Simulation summary

- Sr3NiRu2O9 (space group C2/c): r2SCAN calculated energy gap 1.3 eV
- LaFe$_{4}$Si$_{3}$O$_{12}$ (space group R-3, rhombohedral): r²SCAN+U magnetic moment per atom 0.3 μB/atom
- Li$_{4}$Mn$_{2}$(CN$_{2}$)N$_{2}$ (space group I4/mmm, tetragonal): r2SCAN crystallographic density D$_{x}$ 2.91 g/cm3, ΔE vs. competing phases 34 meV atom⁻¹, atomization energy per atom 4.23 eV per atom
- K$_{2}$NaSbS$_{3}$ (space group Cc, monoclinic): r2SCAN average volume per atom 28 Å3/atom
- Ti$_{2}$FeRhSb$_{2}$ (space group R3m, rhombohedral): r2SCAN maximum on-site magnetic moment 1.93 μB, J$_{s}$ 0.00 T, absolute value of the spin polarization at E$_{F}$ 0.0 %, FM stabilisation energy against the most favourable competing order -4 meV per magnetic atom
- Fe$_{5}$Al$_{3}$ (space group I4/mmm, tetragonal): r2SCAN average volume per atom 13 Å3/atom
- SmYN$_{2}$ (space group R-3m, rhombohedral): HSE06 (remark: 4f levels left out) calculated energy gap 0.8 eV
- Cs4PdSn4 (space group P42/n): r2SCAN average volume per atom 44 Å3/atom
- Ca5SnBr6 (space group C2/m), gap: HSE06, wavelength: 589, thickness: 500: r²SCAN+rVV10 with independent particles and HSE06's gap, where absorption reaches 1 per μm photon energy at α = 1 × 10⁴ cm⁻¹ 1.89 eV
- BiNiReO$_{6}$ (space group P2$_{1}$, monoclinic): a learned potential, on a structure that the potential relaxed and DFT didn't V$_{MLIP}$ (MLIP-relaxed geometry, not DFT-relaxed) 14.51 Å3/atom, ΔE$_{f}$ with both energy and relaxation from an ML potential instead of DFT -1.397 eV per atom, machine-learned force field energy above the hull of competing phases (MLFF-optimised geometry, not optimised by DFT) 45 meV atom⁻¹
- Ba$_{3}$Sc$_{2}$O$_{5}$Cl$_{2}$ (space group I4/mmm, tetragonal): HSE06 calculated minimum direct energy gap 5.45 eV
- Ca$_{5}$Ti$_{2}$N$_{10}$ (space group I4/mmm, tetragonal): r2SCAN maximum on-site magnetic moment 0.32 μB, J$_{s}$ 0.10 T, absolute value of the spin polarization at E$_{F}$ 88 %